Calculated properties

crystal  space group  system  functional  computed energy gap [eV]
CaCuMgSi2  I-4m2  at the lattice parameters of CaAgMgSi2  HSE06 hybrid DFT  0.00
Mg3Hg3Se5Te  P3m1  -  HSE06 hybrid DFT  0.33